Computed values

We ran r²SCAN-D4//PBE0-D3(BJ) on the gas-phase reaction GeHEt3 → GeEt3 + H and found that its bond dissociation enthalpy (BDE) at 298 K is 344.6 kJ mol⁻¹. We ran r²SCAN on an O atom (bonded to 2 In and 2 Zn; 2.43 Å from the defect) at interstitial H (charge +1; as a hydroxyl; nearest metals Zn at 2.5 Å, In at 2.7 Å, In at 2.7 Å, In at 2.7 Å and Zn at 2.9 Å) in amorphous In-Ga-Zn-O (In:Ga:Zn = 2:1:3) (remark: such values missed their lab check; a learned potential made the glass; includes a lasting rearrangement of the glass) and found that its ¹⁷O QCC (C_Q) is 2.81 MHz and its EFG asymmetry parameter η is 0.70. When a Ca vacancy defect in fluorite calcium fluoride (energetically preferred configuration in each charge state) is calculated with HSE (remark: an unsure charge correction; not checked against measurements), the linear pressure coefficient of ε(-1/-2) − E_VBM is 44 meV/GPa and the pressure coefficient of E_C − ε(-1/-2) is 32 meV/GPa. When Sb at the Hf position in hafnon (hafnium silicate) (charge +1, atom: Si with 4 O at 1.62 to 1.66 Å, 3.6 Å from the defect) is calculated with r²SCAN ΔSCF (remark: such values missed their lab check; the frozen core may make Si's shifts 10 to 20% too large), the Si 2p BE shift vs. pristine crystal is 0.49 eV, the initial-state term of ΔE_B(Si 2p) (defective minus perfect crystal) is 0.52 eV and the core-hole screening component of the silicon 2p XPS chemical shift vs. the defect-free crystal is -0.03 eV. When (CH3)2NNH2 adsorbed on the Rh (111) facet is calculated with r²SCAN+rVV10//rev-vdW-DF2 (remark: the same calculation in rev-vdW-DF2 missed its lab check; the slab's lower magnetic state isn't used), the adsorption energy ΔE_ads (exothermic negative) is -1.99 eV and the ΔE_form with CH4, NH3 and H2 gases as the energy reference is 1.76 eV. When w-AlN with a 180° domain wall on (11-20) (armchair-type inversion domain boundary, (0001) biaxial strain -3%) is calculated with r²SCAN (remark: not checked against measurements), the σ_DW is 327.5 mJ/m², the domain-wall sideways-motion barrier per unit area (entire wall advancing one step) is 413.3 mJ/m² and the polarization change from one side of the DW to the other is 298.6 μC/cm². When H3PO4-assisted hydrolysis of the Si–O bond in Si(OH)3-OSn(OH)3 (tin silicate cluster model) in aqueous solution (with 3 extra explicit water molecules and 1 M etchant, via an associative route) is calculated with ωB97M-V/SMD//B3LYP-D4 (remark: this method missed its lab check; includes the metal's uptake of water; the metal may hold too few waters; forms with a further bridge, which can be much lower, were left out), the electronic energy of the adduct (third intermediate) referenced to the infinitely separated reactants is -94.6 kJ mol⁻¹, the electronic energy of the fourth transition state (Si–O bond breaking) with respect to the isolated reactants is -82.9 kJ mol⁻¹ and the E_elec(PC) rel. to isolated reactants is -141.4 kJ mol⁻¹. When gaseous Hhfac (name: hexafluoroacetylacetone (enol)) is calculated with ωB97M-V without VV10//ωB97X-D3(BJ), the total dipole moment is 0.64 D and the mean static electronic polarizability volume α′ is 11.4 Å3.